First-principles data

| formula | symmetry | case | theory | remark | result |
|---|---|---|---|---|---|
| hydroxylated α-Al2O3(0001) surface with 15.3 bridging OH groups per nm² | - | band of the Mo-O stretch of O bonded to two Al and Mo (mixed with the Al-O stretch of OH bonded to two Al; Al-O stretch of O bonded to two Al and Mo; one mode per cell) at the reacting site after the step O-H* + MoOCl4 → O-MoOCl3* + HCl, computational cell 1.4 nm² in area | DFT-PBEsol | the product may have lower forms | average length of the bonds undergoing the stretching vibration 1.879 Å |
| the gas-phase dissociation NbCl5(OMe2)⁻ → NbCl5⁻ + Me2O | - | - | ωB97M-V//ωB97X-D3(BJ) | not checked against measurements | dissociation energy at 0 K 0.53 eV |
| SiH2I2* ⟶ SiHI2* + H* on a 15.8 nm⁻² Si-precovered, Si-terminated PtSi(011) surface (b < a < c) | - | slab area 1.58 × 10⁻¹⁴ cm² per cell | rev-vdW-DF2 | this method missed its lab check on clean surfaces' barriers; the search may have missed a lower arrangement of the layer; it binds differently on the clean surface | transition-state energy relative to that on the clean surface, both referenced to the gas phase 0.10 eV |
| silicon carbodiimide nitride (Si2CN4) | Aea2, No. 41 | substitutional gadolinium impurity at the carbon site | DFT-HSE06 | the host's gap may be too narrow; not checked against measurements; 4f levels left out | ε(3+/2+) − Ev 1.26 eV; Ec − ε(3+/2+) 4.52 eV; ε(0/−) − Ev 2.53 eV; Ec − ε(0/−) 3.25 eV |
| c-diindium trioxide | - | substitutional germanium impurity at the indium site complexed with a substitutional magnesium impurity at the indium site, charge +1, spin 1/2, on the In site with 6 O at a mean 2.18 Å and the In site with 6 O at a mean 2.19 Å, about C1 symmetry, nucleus: In with 6 O at 2.11 to 2.29 Å, 2.29 Å from the atom with the most spin | DD-PBE0 on HSE06 geometries | a lower, rearranged state exists | ¹¹⁵In nuclear quadrupole coupling constant 180 MHz; spin density integrated over the atom's Voronoi cell -0.005 electrons |
| indium zinc oxide (amorphous, 1 In per 1 Zn) | - | O atom (bonded to 3 In and 1 Zn at 2.00 to 2.26 Å), pristine structure from quench run 5 | HSE06 on r²SCAN geometries | such values missed their lab check; a learned potential made the glass | C_Q (e²qQ/h) of ¹⁷O -2.22 MHz |
| gaseous Co(allyl)(CO) | - | name: (allyl)(carbonyl)cobalt | binary-encounter-Bethe (BEB) theory on G0W0 levels//ωB97X-D3(BJ) | not checked against measurements | peak value of the total electron ionisation cross-section Q_ion 15.5 Å²; electron energy E_max at peak ionization cross section 85 eV |
| amorphous Ga-Zn oxide (Ga:Zn = 1:1) | - | O atom (bonded to 1 Ga and 2 Zn; 3.44 Å from the defect) at interstitial H (charge -1; as H on metal; nearest metals Zn at 1.6 Å, Zn at 1.6 Å, Ga at 2.7 Å, Ga at 3.0 Å and Ga at 3.4 Å) | DFT-r2SCAN | not checked against measurements; a learned potential made the glass; usually not the lowest form at this charge; includes a lasting rearrangement of the glass; without the cell's charged background, about 0.2 eV higher per unit of positive charge; with the core hole its sign may differ | initial-state O 1s core-level shift (CLS) from the mean O binding energy in the defect-free film -0.21 eV; change in the atom's initial-state O 1s binding energy on introducing the defect 0.07 eV |
| wurtzite GaN co-doped with Be (4.17% of cation sites) and Si (4.17% of cation sites) | - | zero pressure, one Ga44Be2Si2N48 SQS | DFT-PBEsol | the same calculation in r2SCAN+rVV10 missed its lab check | optical dielectric constant normal to the c-axis 5.73; out-of-plane optical dielectric constant (parallel to c) 5.92 |
| Ge dangling bond back-bonded to three Ge atoms near the HfO2/Ge(001) interface | - | 0.7 Å into the Ge from interface 2, the lower (001) face of Ge against HfO2, total charge 0, reaction: Ge-H + H2O → Ge-OH + H2 | RPBE | one path at one site in one model; may include a change elsewhere in the stack; not checked against measurements | energy of the initial state with respect to a lone neutral passivated site and a free H2O molecule 0.75 eV; transition-state energy relative to the isolated neutral passivated site and gas-phase H2O 1.81 eV; energy of the reaction end point, taking the isolated charge-neutral passivated site plus H2O(g) as zero 0.02 eV |
| amorphous In-Ga-Zn oxide (In:Ga:Zn = 2:1:1) | - | O atom (neighbours Ga at 1.82 Å (which has 4 O), In at 2.07 Å (5 O), In at 2.17 Å (5 O)), defect-free, quenched sample 5, 1 eV broadening, energy scale calibrated to ZnO's measured peak | LAK with a full core hole on r²SCAN geometries | not checked against measurements; a learned potential made the glass | O K-edge XAS peak cross-section (1st of 2 peaks) 1.12 Mb; O K-edge XAS intensity at the top of peak 2 of 2 (as a cross section) 0.41 Mb |
| monoclinic hafnium(IV) oxide | - | substitutional carbon impurity at the oxygen site complexed with a substitutional indium impurity at the hafnium site, charge +3, on the O site with 3 Hf at 2.04 to 2.14 Å, atom: In with 4 O at 2.03 to 2.36 Å and 1 C at 2.15 Å, part of the defect | r²SCAN ΔSCF | such values missed their lab check, which had only other elements | ΔEB(In 3d) relative to In_Hf (q = -1) 0.94 eV; initial-state contribution to the In 3d core-level shift relative to substitutional In on the Hf site in charge state -1 1.24 eV; final-state screening term in ΔEB(In 3d) relative to In_Hf(q = -1) -0.30 eV |
| titanium(III) nitride (TiN) | Fm-3m, No. 225 | ordered F-for-N substitution (1 per 8 N sites), neutral Ti8N7F cell of symmetry Fm-3m, in tension along [100], other stresses relaxed | DFT-PBEsol | - | true stress at 15% tensile strain 27.1 GPa; true stress at 17.5% tensile strain 26.7 GPa |
| a free-standing (100) film of 6 cation layers cut from body-centred tetragonal (P42/mnm) AlN | - | indexed on a 5.3 × 5.3 × 3.1 Å cell, 2×1 cell, with 2 H2O taken up on each face per 33 Å² cell | one-shot HSE06 on r²SCAN+rVV10 orbitals and geometries | not checked against measurements | excess energy over bulk wurtzite (space group P63mc) and isolated H2O at 0 K -78.6 meV per cation; parent bulk energy referenced to wurtzite (P63mc) 66.6 meV per cation |
| bare Al(111) | - | F atom (bonded to Al of the surface) of reacted ClF3 (split into Cl (on Al) and 3 × F (on Al)), coverage 0.91 per nm² | RPBE ΔSCF on r²SCAN+rVV10 geometries | not checked against measurements; other products may be lower | ΔEB(F 1s) + Φ(adsorbate-free surface), relative to the average over 3 F bonded to Cl in gaseous ClF3 -4.32 eV |
| otherwise clean GaN(10-10), with one Si atom in the nearest like top site that isn't bonded to the site | - | reaction H* + H* → H2(g) (recombinative desorption) at two bonded surface atoms (Ga-H and N-H), 1.32 nm² cell | r²SCAN+rVV10 | this method missed its lab check on barriers | activation energy barrier (Ea) 2.47 eV; energy barrier of the reverse surface reaction, from adsorbed products 0.71 eV |
| ruthenium monosilicide (RuSi) | Pm-3m, No. 221 | under (112)[-1-11] shear, all other stress components relaxed | RPBE | not checked against measurements; in r2SCAN an instability sets in before the peak | engineering shear strain γ at the ideal shear strength 21 % |
| β-trisilicon tetranitride | - | substitutional rhodium impurity at the silicon site, charge 0, spin 1/2, about Cs symmetry, nucleus: Rh with 4 N at 1.84 to 2.00 Å, part of the defect and with the most spin | DFT-HSE06 | transition-metal guests' couplings missed their lab check; the orbital term is left out, and may be large | ¹⁰³Rh isotropic hyperfine coupling constant A_iso 31.9 MHz; anisotropic ¹⁰³Rh hyperfine constant b (A∥ = a + 2b) 16.7 MHz |
| hydroxyl-terminated hexagonal La2O3(0001) with a surface OH density of 10.0 nm⁻² | - | band of the bend of OH bonded to two La (mixed with the bend of OH bonded to three La; the 2nd highest in wavenumber of 3 such; one mode per cell) at the reacting site before the step O-H* + HfCl4 → O-HfCl3* + HCl, computational cell 1.2 nm² in area | rev-vdW-DF2 | such values missed their lab check in r2SCAN+rVV10; one of several forms of this termination | harmonic vibrational wavenumber ν̃ 631 cm-1 |
| amorphous SiO2 with 4.1 F per nm² | - | etch step (*O)SiF3 + HF(g) → *OH + SiF4(g) (HF breaking the last Si-O back bond; once the site has reacted with 2 HF), at the Si that starts bonded to F at 1.56, F at 1.57, F at 1.57 and O at 1.60 Å, whose 1.60 Å bond breaks, 1.45 nm² cell | RPBE//r²SCAN+rVV10 | not checked against measurements; one patch of a glass that a learned potential made; one site of one small amorphous model; the surface is metastable, as it has a lower form | pre-reaction adsorption energy (negative = favorable) -0.20 eV; energy of reaction for infinitely separated reactants and products -0.61 eV; ΔE (separated reactants → adsorbed products) -0.06 eV; E_des of the gaseous product -0.55 eV |
| regular N atom near the interface of nitrided SiO2 on the polar faces of 4H-SiC | - | 1.2 Å into the amorphous SiO2 from interface 1, the Si face, (0001), of 4H-SiC against nitrided SiO2, total charge +1, reaction: H in a bond of the channel → H on the interface's N | DFT-HSE06 | one path at one site in one model; not checked against measurements | Ea (forward) 0.40 eV; barrier height for the reverse reaction 2.24 eV; reaction energy ΔEr (EFS − EIS) -1.85 eV |
| SiH3(NiPr2) on hydroxylated β-Ga2O3(010) with 5.8 μ1-OH and 5.8 bridging OH per nm² | - | molecular adsorption, coverage 0.73 nm⁻² | HSE06-D3//r²SCAN+rVV10 | not checked against measurements | adsorption energy E_ads (negative = exothermic) -0.90 eV |
| H/Si(100)-(2×1) (1 ML, one H per dimer atom) | - | C atom (in C4H10O2Sb; bonded to 3 H and C; one of 2 alike) of the adsorbed product of the step Si-H* + Sb(OEt)3 → Si-Sb(OEt)2* + EtOH, adsorbate coverage of 0.85 per nm² | HSE06 ΔSCF on r²SCAN+rVV10 geometries | not checked against measurements; the product may have lower forms; less sure, as electrons probably drifted into a level that the hole pulls down | core-level C 1s binding-energy shift (relative to C bonded to 3 H and C in gaseous Sb(OEt)3) -1.04 eV |
| a-InGaZnO (In:Ga:Zn = 2:1:2) | - | O atom (bonded to 1 In, 1 Ga and 2 Zn; 3.32 Å from the defect) at interstitial H (charge +1; as a hydroxyl; nearest metals In at 2.6 Å, Zn at 2.7 Å, In at 2.7 Å, Ga at 2.7 Å and In at 3.0 Å) | LAK on r²SCAN geometries | such values missed their lab check; a learned potential made the glass; the sign means little, as η is near 1 | C_Q (e²qQ/h) of ¹⁷O -3.56 MHz |